Computed values

formula & symmetry & theory & remark & ΔH_mix relative to Ta4Nb3 (R-3m) and Ta4V3 (R-3m) [meV atom⁻¹] \\
\hline
Ta4Nb2V & P21/m & DFT-r2SCAN & doubtful: it includes the strain energy of another functional's geometry & 15.69 \\